[r²SCAN on r²SCAN+rVV10 geometries] hydroxylated alpha-phase Al2O3 (0001) with 15.3 × 10¹⁴ bridging OH groups per cm², surface O atom (bonded to 2 Al, and to Al of the adsorbate; level with the adsorbate-free surface's top heavy atom; one of 3 alike) beside the adsorbed product of the step O-H* + (O)2AlCl* → (O)3Al* + HCl (earlier: AlCl3 monomer binds at O-H and loses Cl as HCl, then the grafted group loses Cl as HCl to another O-H), adsorption density 0.73 nm⁻² (remark: the product may have lower forms): Q_Bader of O (ground state) = -1.65 e, q_Bader(O) with the core hole (hole charge included) = -0.92 e, range of initial-state O 1s core-level shifts among like atoms (max − min) = 0.22 eV